Simulation summary

r²SCAN gives the (100) surface of URu2Si2 [I4/mmm] (4.1 Å film) (remark: not the ground state; doubtful: this method may have relaxed the cell to another structure than the given one) a net magnetic moment μ of 0.1 μB/atom. LAK gives AlPd7Ag [Imm2] (remark: doubtful: it includes the strain energy of another functional's geometry) a mixing enthalpy with respect to I4/mmm Pd8Al and I4/mmm Ag8Al of -32.88 meV/atom. DD-r2SCANH predicts that ZrSrGeO5 [C2/c] has a calculated largest energy gap near the Fermi level of 6.890 eV and a calculated energy gap between occupied and unoccupied states of 6.890 eV. r2SCAN+rVV10 gives the (100) surface of FeCuSb [P4/nmm] (slab thickness = 9.6 Å) a calculated band-gap energy of 0.0 eV. HSE06 gives AlNi5As [P4/mmm] a density of states within about 0.4 eV of the Fermi energy of 0.150 states/eV per atom. PBEsol predicts that V_{Mn}[0] (site 2 of 2) in C14 Mn2Nb (simulation box of 36 atoms) has a density of states within about 0.4 eV of the Fermi energy of 1.406 states/eV per atom. HSE06 gives the (010) surface of HgCd2Se2Te [Cm] (slab thickness = 4.4 Å) a calculated band-gap energy of 2.4 eV. PBEsol gives the (100) surface of BiVO4 [C2] (12.6 Å film) a surface energy per unit area of 0.4 J m-2.